Computed values

1. Al₇Ga₂W₂ (space group C2/m, no. 12), (010) face, slab thickness = 4.1 Å: PET-OMat-S (machine-learned potential) surface formation energy 1.30 J/m2
2. Hf5SnSb2 (space group I4/mcm), (101) surface, 7.5 Å film: SevenNet-l3i5 (machine-learned potential) surface formation energy 1.00 J/m2
3. Zn₂AgY₃ (space group P4/mmm, no. 123), (110) face, slab thickness = 10.0 Å: HISS (remark: doubtful: it includes the strain energy of another functional's geometry) surface formation energy 1.18 J/m2
4. Cu₅Pt₄Ge (space group P-1, no. 2), (100) face, slab thickness = 8.5 Å: LDA (remark: doubtful: it includes the strain energy of another functional's geometry) surface formation energy 2.37 J/m2
5. Mn2FeGa (space group Fm-3m), (110) surface, 8.2 Å film: LDA (remark: doubtful: it includes the strain energy of another functional's geometry) surface formation energy 2.38 J/m2
6. Li2Ba2ThS5 (space group C2/m), (100) surface, 12.0 Å film: LDA (remark: doubtful: it includes the strain energy of another functional's geometry) surface formation energy 0.54 J/m2
7. Y5GeTe4 (space group I4/m), (001) surface, 6.0 Å film: r²SCAN+rVV10 surface formation energy 0.61 J/m2
8. W₃Ta₄Ti₄ (space group C2/m, no. 12), (110) face, slab thickness = 8.9 Å: r²SCAN surface formation energy 2.70 J/m2
9. Ga₂Pt₂Ba (space group P4/nmm, no. 129), (100) face, slab thickness = 6.7 Å: LDA (remark: doubtful: it includes the strain energy of another functional's geometry) surface formation energy 1.10 J/m2
10. V5Pd (space group C2/m), (100) surface, 17.7 Å film: r²SCAN surface formation energy 3.12 J/m2
11. Au₂Zr (space group I4/mmm, no. 139), (100) face, slab thickness = 7.1 Å: PBEsol surface formation energy 2.01 J/m2
12. TaMg₂N₃ (space group C2/c, no. 15), (110) face, slab thickness = 5.0 Å: BLYP (remark: doubtful: it includes the strain energy of another functional's geometry) surface formation energy 1.22 J/m2